When La-doped wurtzite Al$_{0.67}$Sc$_{0.33}$N with La on 8.33% of cation sites ((0001) film, biaxial strain ε = +3%, one quasi-random cation arrangement in an Al$_{28}$Sc$_{16}$La$_4$N$_{48}$ cell) is calculated with r2SCAN+rVV10 (remark: not checked against measurements), the low-frequency dielectric constant for E ⊥ c, clamped cell is 11.69 and the static dielectric constant parallel to c at constant strain, ε$_∥$^S is 17.97.

When wz-Zn$_{0.67}$Mg$_{0.33}$O alloyed with Se at an anion fraction of 8.33% (0 GPa, Zn$_{32}$Mg$_{16}$O$_{44}$Se$_4$ quasirandom supercell, single configuration) is calculated with HSE (remark: not checked against measurements), the low-frequency dielectric constant for E ⊥ c, clamped cell is 7.71 and the static dielectric constant parallel to c at constant strain, ε$_∥$^S is 8.97.